Simulation summary

- Hf₃AlN(001) (Cmcm) on an AlN(101̄0) (P6₃mc) substrate: r²SCAN+rVV10 with HSE06 band edges (remark: this method failed a lab check: a barrier's change between two metals on one substrate) Schottky barrier to the conduction band 2.42 eV, Schottky barrier to the valence band 3.23 eV
- Fm-3m Cu(110) on Pnma Sr3SiO(100): r²SCAN+rVV10 with HSE06 band edges (remark: this method failed a lab check: a barrier's change between two metals on one substrate) Schottky barrier to the conduction band 0.738 eV, Schottky barrier to the valence band -0.0545 eV
- Pbcn FeAl3Si2(001) on Fm-3m K2Te(110): r²SCAN+rVV10 with HSE06 band edges (remark: this method failed a lab check: a barrier's change between two metals on one substrate) Schottky barrier to the conduction band 0.977 eV, Schottky barrier to the valence band 1.80 eV
- Y on CdTe(110): r²SCAN with HSE06 band edges (remark: this method failed a lab check: a barrier's change between two contacts on one III–V crystal; this method failed a lab check: a barrier's change between two nitrides or other such compounds on Si or Ge) Schottky barrier to the conduction band -0.0952 eV, Schottky barrier to the valence band 1.34 eV
- Cr(100) (Im3̄m) on an Al₂O₃(100) (C2/m) substrate: r²SCAN+rVV10 with HSE06 band edges (remark: this method failed a lab check: a barrier's change between two metals on one substrate) Schottky barrier to the conduction band 0.887 eV, Schottky barrier to the valence band 5.75 eV
- Ta(100) (Im3̄m) on a MgO(100) (Fm3̄m) substrate: r²SCAN+rVV10 with HSE06 band edges (remark: this method failed a lab check: a barrier's change between two metals on one substrate) Schottky barrier to the conduction band 1.90 eV, Schottky barrier to the valence band 4.80 eV
- TaN(101̄0) (P6̄m2) on a ZnTe(110) (F4̄3m) substrate: r²SCAN+rVV10 with HSE06 band edges (remark: this method failed a lab check: a barrier's change between two metals on one substrate) Schottky barrier to the conduction band 1.70 eV, Schottky barrier to the valence band 0.334 eV
- NiGe on InAlP2(001): r²SCAN with HSE06 band edges (remark: this method failed a lab check: a barrier's change between two contacts on one III–V crystal; this method failed a lab check: a barrier's change between two nitrides or other such compounds on Si or Ge) Schottky barrier to the conduction band 1.13 eV, Schottky barrier to the valence band 1.10 eV
- Fm-3m ScB12(100) on Fm-3m RbI(100): r²SCAN+rVV10 with HSE06 band edges (remark: this method failed a lab check: a barrier's change between two metals on one substrate) Schottky barrier to the conduction band 1.55 eV, Schottky barrier to the valence band 3.06 eV
- PtSi on top of CdSe(0001̄): r²SCAN with HSE06 band edges (remark: this method failed a lab check: a barrier's change between two contacts on one III–V crystal; this method failed a lab check: a barrier's change between two nitrides or other such compounds on Si or Ge) Schottky barrier to the conduction band -0.225 eV, Schottky barrier to the valence band 1.64 eV
- Os(0001) (P6₃/mmc) on a Mg₃Sb₂(0001) (P3̄m1) substrate: r²SCAN+rVV10 with HSE06 band edges (remark: this method failed a lab check: a barrier's change between two metals on one substrate) Schottky barrier to the conduction band -0.280 eV, Schottky barrier to the valence band 0.797 eV
- Er on top of ZnS(110): r²SCAN with HSE06 band edges (remark: this method failed a lab check: a barrier's change between two contacts on one III–V crystal; this method failed a lab check: a barrier's change between two nitrides or other such compounds on Si or Ge; 4f levels left out) Schottky barrier to the conduction band 0.614 eV, Schottky barrier to the valence band 2.74 eV